Q: What does r²SCAN give for Zn on the Au site in Pt9AuCu2 (P4/mmm) (sublattice concentration 1/4)?
A: The N(E) within ~0.4 eV of E_F is 0.799 states/eV per atom.

Q: What does vdW-DF-cx give for a neutral vacant Al site (next to 3 Cu and 3 Pt) in Pt2NiCuAl6 (P3m1) (supercell of 30 atoms)?
A: The N(E) within ~0.4 eV of E_F is 0.247 states/eV per atom.

Q: What does r²SCAN give for a neutral vacant B site in ScIrCoB2 (I-4m2) (supercell of 25 atoms)?
A: The N(E) within ~0.4 eV of E_F is 0.532 states/eV per atom.

Task: estimate the HSEsol result for As substituting for Ge (site 2 of 2) in IrPd3Ge2Si2 (Pm) (12.5% As).
Answer: N(E) within ~0.4 eV of E_F 0.193 states/eV per atom